Crystal; System; Theory; Remark; Hf 4f7/2 core-level shift with respect to the substrate line [eV]
hydroxylated monoclinic HfO2(-111), with 2.3 terminal OH and 2.3 bridging OH per nm²; "surface Hf atom (bonded to 6 O, and to N of the adsorbate; 1.8 Å below the adsorbate-free surface's top heavy atom) beside the adsorbed product of the step O-Hf(C5H5)(NMe2)2* + H2O → O-Hf(C5H5)(NMe2)(OH)* + HNMe2 (earlier: HfCp(NMe2)3 binds at O-H and loses NMe2 as HNMe2), coverage 0.76 per nm²"; PBEsol ΔSCF on r2SCAN+rVV10 geometries; "its lab check passed, but had no case like this; the product may have lower forms; less sure for a transition metal in a compound"; 0.03